Simulation summary

PBEsol gives hexagonal AuTi₄C₂As (space group P-6m2, #187) a density of electronic states g(E) within roughly 0.2 eV on either side of the Fermi level of 0.695 states/eV per atom, a GH of 49.34 GPa, a Young's modulus (Voigt–Reuss–Hill average) of 135.4 GPa, a stiffness matrix element C11 of 223.2 GPa, a stiffness matrix element C12 of 172.8 GPa and a stiffness matrix element C13 of 125.8 GPa.
SOGGA predicts that the tetragonal Ga₂CuAuLa (110) surface (space group P4/nmm, #129) (8.7 Å thin film) (remark: doubtful) has a density of electronic states g(E) within roughly 0.2 eV on either side of the Fermi level of 0.543 states/eV per atom.
PBEsol gives the tetragonal PdMoTiHf (110) surface (space group P4mm, #99) (9.1 Å thin film) a density of electronic states g(E) within roughly 0.2 eV on either side of the Fermi level of 1.049 states/eV per atom.
PBEsol gives the tetragonal PbYb (101) surface (space group P4/mmm, #123) (11.0 Å thin film) a density of electronic states g(E) within roughly 0.2 eV on either side of the Fermi level of 2.376 states/eV per atom.
HSE06 predicts that rhombohedral InAu₂SbBi₂ (space group R3m, #160) has a density of electronic states g(E) within roughly 0.2 eV on either side of the Fermi level of 0.339 states/eV per atom.
PBEsol gives the (110) surface of Mg4In2N (space group I41/amd) (7.7 Å film) (remark: doubtful) a density of electronic states g(E) within roughly 0.2 eV on either side of the Fermi level of 0.419 states/eV per atom.
HSE06 gives the monoclinic Sn₂In₂Mg₅ (001) surface (space group C2/m, #12) (6.2 Å thin film) (remark: doubtful) a density of electronic states g(E) within roughly 0.2 eV on either side of the Fermi level of 0.360 states/eV per atom.
r2SCAN gives a (100) film of ZrIrSi (about 13 Å thick, with Pb for the outermost Si) a density of electronic states g(E) within roughly 0.2 eV on either side of the Fermi level of 0.687 states/eV per atom.